Simulation summary

Within LDA on rescaled PBEsol geometries, a foreign Fe atom on the (111) crystal face of Pt [#225] (unreconstructed, with the B step (close-packed, with a triangular microfacet), on the vicinal (332) surface with terraces 12.8 Å wide, one Fe per 8.3 Å of step, with Fe in place of a step-edge Pt atom) is found to have a Fe magnetic moment of 3.1 μB.